Simulation summary

r2SCAN meta-GGA gives UTl3 (Pm-3m) a Bader partial charge averaged over U sites of 1.35 e and a Bader partial charge averaged over Tl sites of -0.45 e.
r2SCAN meta-GGA gives ReAcCaO6 (P312) a Bader partial charge averaged over Ca sites of 1.58 e, a Bader partial charge averaged over Ac sites of 2.41 e, a Bader partial charge averaged over Re sites of 3.14 e and a Bader partial charge averaged over O sites of -1.19 e.
r2SCAN meta-GGA predicts that Zn3CuY2 (Pmm2) has a Bader partial charge averaged over Y sites of 1.66 e, a Bader partial charge averaged over Cu sites of -0.93 e and a Bader partial charge averaged over Zn sites of -0.79 e.
r2SCAN meta-GGA gives AgSr3 (P4/mmm) a Bader partial charge averaged over Sr sites of 0.58 e and a Bader partial charge averaged over Ag sites of -1.73 e.